Computed values

r²SCAN on r²SCAN+rVV10 geometries gives a surface Hf atom (bonded to 4 F and 4 O; 2.2 Å below the adsorbate-free surface's top heavy atom) beside intact adsorbed MeSH on fluorinated (-111) facet of m-HfO2 (θ_F = 18.3 nm⁻²) (at a coverage of 0.76/nm²) (remark: the surface is metastable, as it has a lower form; a bond of the surface opens) a ground-state q_Bader(Hf) of 2.73 e and a final-state Bader charge of Hf, including the core-hole charge of 2.92 e.